crystal, symmetry, functional, calculated E_g^dir [eV]
triclinic TeBr, No. 2, GW (G₀W₀@PBE), 1.663